InGaZnO4 in a low-density amorphous state at 5.24 g/cm³, O atom (of a hydroxyl; neighbours Ga at 1.88 Å (which has 4 O), In at 2.15 Å (5 O); H at 0.966 Å; 0.97 Å from the defect) at interstitial H (charge +1; as a hydroxyl; nearest metals Ga at 2.4 Å, In at 2.6 Å, Zn at 3.2 Å, Zn at 3.4 Å and Ga at 3.8 Å), 1 eV smearing, energy calibration from the experimental ZnO peak position | r2SCAN with a full core hole (remark: not checked against measurements; a learned potential made the glass; the structure isn't a minimum in HSE06) | peak cross-section of the O K-edge absorption (1st of 4 peaks): 1.44 Mb | peak cross-section of the O K-edge absorption (2nd of 4 peaks): 1.06 Mb | peak cross-section of the O K-edge absorption (3rd of 4 peaks): 0.68 Mb | peak cross-section of the O K-edge absorption (4th of 4 peaks): 0.55 Mb